crystal & space group & case & functional & remark & result \\
\hline
rhombohedral BaSbO3 & #148 & - & r2SCAN & has imaginary modes & maximum imaginary frequency in the phonon spectrum (given as negative) -97 cm-1; largest phonon frequency in the Brillouin zone 638 cm-1 \\
Magnéli phase V3O5 & #13 & - & r2SCAN+U & - & r.m.s. amplitude of vibration of vanadium parallel to the a axis at 298 K 0.058 Å; r.m.s. amplitude of vibration of vanadium parallel to the b axis at 298 K 0.058 Å; r.m.s. amplitude of thermal vibration of V along the c-axis at T = 298 K 0.059 Å; r.m.s. amplitude of vibration of oxygen parallel to the a axis at 298 K 0.071 Å; r.m.s. amplitude of vibration of oxygen parallel to the b axis at 298 K 0.068 Å; r.m.s. amplitude of thermal vibration of O along the c-axis at T = 298 K 0.072 Å \\
Ruddlesden-Popper SrLa2Al2O7 & I4/mmm & - & r2SCAN & - & distance to the convex hull 8 meV/atom; atomization energy per atom 6.57 eV/atom; ρ_calc 6.09 g/cm³ \\
monoclinic CrSnO4 & #12 & - & r2SCAN+U & may be too low, without LO-TO splitting & largest phonon frequency in the Brillouin zone 793 cm-1 \\
tetragonal NaAuF4 & #140 & - & r2SCAN & - & frequency of the most intense IR-active phonon 569 cm-1; integrated molar absorption coefficient of the strongest IR band 330 km/mol; sum of IR intensities 890 km/mol; maximum polar-mode LO frequency ω_LO 626 cm-1 \\
trigonal MgZn4O5 & #156 & - & r2SCAN+SOC & - & ratio of electrical conductivity to relaxation time at 900 K without doping 0.00076 ×10¹⁸ per Ω m s \\
hexagonal Tl3BO3 & #176 & - & r2SCAN & - & heat capacity per unit mass at constant volume and 298 K 0.204 J/(g K) \\
tetragonal CuZn2AlS4 & #121 & hole carriers & r2SCAN+SOC & - & Seebeck coefficient S at T = 600 K and doping concentration 1e+18 cm⁻³ 746 uV/K; Seebeck coefficient S at T = 600 K and doping concentration 1e+19 cm⁻³ 548 uV/K; Seebeck coefficient S at T = 600 K and doping concentration 1e+20 cm⁻³ 355 uV/K; Seebeck coefficient S at T = 600 K and doping concentration 1e+21 cm⁻³ 187 uV/K \\